First-principles data

* migration of H interstitials along the (101) twin boundary in TiSi2 with the C54 structure, axis convention a < b < c (shortest to longest): RPBE (remark: not checked against measurements) ΔE_seg (reference: same defect in bulk TiSi2, negative = segregation favored) 0.06 eV